{"compound": "cerium-doped ZrO2 in the polar Pca2_1 phase, Ce on 12.5% of cation sites", "system": "uniform switching with polar-spacer interchange, (111) film, ε_biax = +2%, one quasirandom Zr28Ce4O64 cell", "method": "r2SCAN", "remark": "not checked against measurements", "switching barrier Eb [meV per formula unit]": 16.5, "end-point energy difference of the switching path (final minus initial) at fixed dopant arrangement [meV per formula unit]": 5.4, "half of the polarisation reversal 2P_s along the c-axis [μC/cm²]": 39.5}
{"compound": "polar orthorhombic (Pca21) ZrO2 with Y on 6.25% of the cation sites and H on 3.12% of the anion sites", "system": "stress-free, one quasi-random Zr30Y2O62H2 cell, uniform polarization reversal with oxygen crossing the cation planes, through Pbcm", "method": "HSE06 on r²SCAN+rVV10 geometries", "remark": "not checked against measurements", "switching barrier Eb [meV per formula unit]": 157.7}
{"compound": "polar orthorhombic (Pca21) ZrO2", "system": "(101) film, εxx = εyy = +2%, lowest unconstrained switching pathway found, 32 f.u. switched", "method": "r²SCAN+rVV10", "remark": "not checked against measurements; its saddle is one of uniform reversal", "switching barrier Eb [meV per formula unit]": 25.9}
{"compound": "polar orthorhombic (Pca21) Hf0.5Zr0.5O2", "system": "(101) film at -3% biaxial strain, one quasi-random Hf16Zr16O64 cell, lowest unconstrained path found for polarization reversal in 32 formula units", "method": "PBEsol", "remark": "not checked against measurements; the path passes a structure below both polar states; its saddle is one of uniform reversal", "switching barrier Eb [meV per formula unit]": 20.4}
{"compound": "Pca2₁ HfO2 with 6.25% Y on cation sites, compensated by vacancies on 1.56% of O sites", "system": "ε = 0% (biaxial), (001) film, Hf30Y2O63 SQS supercell, uniform P reversal along the tetragonal-mediated path", "method": "LDA", "remark": "not checked against measurements; the tetragonal structure is no minimum here, so the path may pass by others", "switching barrier Eb [meV per formula unit]": 63.1, "end-point energy difference of the switching path (final minus initial) at fixed dopant arrangement [meV per formula unit]": 16.4, "half of the polarisation reversal 2P_s along the c-axis [μC/cm²]": 51.7}